DFT results

Crystal; Symmetry; Case; measured; Functional; Long-wave refractive index by independent particles; Long-wave birefringence by independent particles
K2HgSiS4; I-4, No. 82; gap: HSE06, wavelength: 1064, thickness: 500; -; PBE with independent particles and HSE06's gap, at long wavelengths; 2.19; 0.144
RaBeCl4; I41/a, No. 88; gap: HSE06, wavelength: 589, thickness: 500; -; r2SCAN+rVV10 with independent particles and HSE06's gap, at long wavelengths; 1.73; 0.007
B2O3; C2, No. 5; gap: HSE06, wavelength: 200, thickness: 500; "B2O3 (amorphous): refractive index 1.4597 (at 589 nm, 298 K, glass annealed 14 h at 498.6 K); B2O3 (hexagonal, P3121): size of the birefringence 0.033"; r2SCAN+rVV10 with independent particles and HSE06's gap, at long wavelengths; 1.50; 0.082
Ca(N3)2; Ccce, No. 68; gap: own, wavelength: 589, thickness: 500; -; r2SCAN with independent particles and r2SCAN's gap, at long wavelengths; 1.99; 1.020
RbTaB6O12; R-3c, No. 167; gap: HSE06, wavelength: 173, thickness: 500; -; r2SCAN+rVV10 with independent particles and HSE06's gap, at long wavelengths; 1.68; 0.102
Cs2TlBiH2; Imm2, No. 44; gap: own, wavelength: 589, thickness: 500; -; r2SCAN with independent particles and r2SCAN's gap, at long wavelengths; 2.85; 1.060
Na4ZnPCl3; P63/mmc, No. 194; gap: HSE06, wavelength: 589, thickness: 500; -; r2SCAN with independent particles and HSE06's gap, at long wavelengths; 1.98; 0.287
Cs2SCl5; P4/mmm, No. 123; gap: G0W0, wavelength: 589, thickness: 500; -; r2SCAN+rVV10 with independent particles and G0W0's gap, at long wavelengths; 2.05; 0.328
RhSbAs; P21/c, No. 14; gap: own, wavelength: 589, thickness: 500; -; r2SCAN with independent particles and r2SCAN's gap, at long wavelengths; 5.08; 0.476
HfZrO2Se2; R3, No. 146; gap: G0W0, wavelength: 589, thickness: 500; -; r2SCAN with independent particles and G0W0's gap, at long wavelengths; 2.67; 0.000
Li2GeTe2; Pmn21, No. 31; gap: HSE06, wavelength: 1550, thickness: 500; -; r2SCAN+rVV10 with independent particles and HSE06's gap, at long wavelengths; 3.89; 0.979
SbS2; C2/m; gap: HSE06, wavelength: 589, thickness: 500; -; r2SCAN+rVV10 with independent particles and HSE06's gap, at long wavelengths; 2.94; 0.598